Simulation summary

NaBiS2 [R-3m], -0.8% biaxial strain in the (0001) plane by LDA -> volume 22.8 Å³/atom
Mg₂O₁₀Sn₃Ti [Cm], biaxially strained by +1.5% in the (001) plane by rigid-ion Morse (force field) -> volume 12.9 Å³/atom
ReRu [R-3m] by PBEsol -> volume 14.0 Å³/atom
NiPd3 [Pm-3m] by LDA -> volume 13.2 Å³/atom